First-principles data

formula	system	theory	remark	EB(Zr 3d5/2) − EB(substrate Zr 3d5/2) [eV]
bare monoclinic ZrO2(001)	surface Zr atom (bonded to 4 O, and to Cl of the adsorbate; 0.9 Å below the adsorbate-free surface's top heavy atom) beside reacted SiMe3Cl (split into C3H9Si (on O) and Cl (on Zr)), coverage 0.93 per nm²	PBEsol ΔSCF on r2SCAN+rVV10 geometries	its lab check passed, but had no case like this; the surface is metastable, as it has a lower form; other products may be lower; less sure for a transition metal in a compound	-0.02